First-principles data

Formula & System & Method & Remark & Result \\
\hline
gaseous CoCl2(PH3) & name: dichloro(phosphine)cobalt & ωB97M-V//ωB97X-D3(BJ) & a ground state's spin is unsure & positive-ion energy change on relaxing from the neutral's geometry -0.25 eV \\
gaseous SiH2(NEt2)2 & name: bis(diethylamino)silane (BDEAS) & ωB97M-V//ωB97X-D3(BJ) & - & positive-ion energy change on relaxing from the neutral's geometry -0.43 eV \\
gaseous CClBrI2 & name: bromochlorodiiodomethane & ωB97M-V//ωB97X-D3(BJ) & - & energy of the rearranged cation relative to the cation at the neutral geometry -0.32 eV; energy change on structural relaxation of the anion after vertical electron attachment -0.74 eV \\
gaseous SiH(NMe2)3 & name: tris(dimethylamino)silane (3DMAS) & ωB97M-V//ωB97X-D3(BJ) & - & positive-ion energy change on relaxing from the neutral's geometry -0.34 eV \\
gaseous VO(OMe)2 & name: dimethoxooxovanadium & ωB97M-V//ωB97X-D3(BJ) & - & positive-ion energy change on relaxing from the neutral's geometry -0.38 eV; energy change on structural relaxation of the anion after vertical electron attachment -0.36 eV \\
gaseous MoCp2(OMe)2 & name: bis(cyclopentadienyl)dimethoxomolybdenum & ωB97M-V//ωB97X-D3(BJ) & - & positive-ion energy change on relaxing from the neutral's geometry -0.39 eV \\
gaseous PdO & name: palladium monoxide & ωB97M-V//ωB97X-D3(BJ) & - & positive-ion energy change on relaxing from the neutral's geometry -0.04 eV; energy change on structural relaxation of the anion after vertical electron attachment 0.00 eV \\
gaseous InH3 & name: indium trihydride & ωB97M-V//ωB97X-D3(BJ) & - & cation total energy change from the neutral's equilibrium geometry to its own (a weakly bound complex of fragments) -1.03 eV; energy change on structural relaxation of the anion after vertical electron attachment -0.19 eV \\
gaseous HfF(NMe2)2 & name: bis(dimethylamido)fluorohafnium & ωB97M-V//ωB97X-D3(BJ) & - & positive-ion energy change on relaxing from the neutral's geometry -0.21 eV; energy change on structural relaxation of the anion after vertical electron attachment -0.01 eV \\
gaseous TaH5 & name: tantalum pentahydride & ωB97M-V//ωB97X-D3(BJ) & - & energy of the rearranged cation relative to the cation at the neutral geometry -2.75 eV; energy change on structural relaxation of the anion after vertical electron attachment -0.13 eV \\
gaseous Ru(OAc)2 & name: bis(acetato)ruthenium & ωB97M-V//ωB97X-D3(BJ) & - & positive-ion energy change on relaxing from the neutral's geometry -0.23 eV; energy change on structural relaxation of the anion after vertical electron attachment -0.12 eV \\
gaseous Ru(iPrCp) & name: (isopropylcyclopentadienyl)ruthenium & ωB97M-V//ωB97X-D3(BJ) & - & positive-ion energy change on relaxing from the neutral's geometry -0.11 eV \\